r2SCAN gives a Ga atom (bonded to 4 O; 2.36 Å from the defect) at an O vacancy (charge +2; the missing O was bonded to 1 In and 2 Ga; nearest metals In at 2.3 Å, Ga at 2.3 Å, Ga at 2.4 Å, In at 2.9 Å and In at 3.4 Å) in a-In–Ga–Zn–O with cation ratio In:Ga:Zn = 3:2:1 (remark: such values missed their lab check; a learned potential made the glass; includes a lasting rearrangement of the glass) a gallium-71 quadrupolar coupling C_Q of -26.8 MHz and an EFG asymmetry parameter η of 0.45.

LAK on r2SCAN geometries gives a Ga atom (bonded to 4 O; 3.14 Å from the defect) at an O vacancy holding one H (charge -1; as H on metal; the missing O was bonded to 1 Ga and 2 Zn; nearest metals Zn at 1.4 Å, Ga at 1.6 Å, Zn at 2.3 Å, Zn at 3.2 Å and Zn at 3.3 Å) in a-GaZnO (Ga:Zn = 1:2) (remark: such values missed their lab check; a learned potential made the glass; metals trap two of the electrons, and in HSE06 such forms are almost never as stable as charge +1; the sign means little, as η is near 1) a gallium-71 quadrupolar coupling C_Q of 25.8 MHz.

r2SCAN with semicore states predicts that a Ga atom (bonded to 4 O at 1.82 to 1.85 Å) in a-In–Ga–Zn–O with cation ratio In:Ga:Zn = 1:2:1 (defect-free, quenched sample 8) (remark: such values missed their lab check; a learned potential made the glass) has a gallium-71 quadrupolar coupling C_Q of 14.6 MHz.

LAK on r2SCAN geometries gives a Ga atom (bonded to 4 O at 1.81 to 1.87 Å) in amorphous form of Ga2O3 (defect-free, quenched sample 7) (remark: such values missed their lab check; a learned potential made the glass) a gallium-71 quadrupolar coupling C_Q of 9.7 MHz.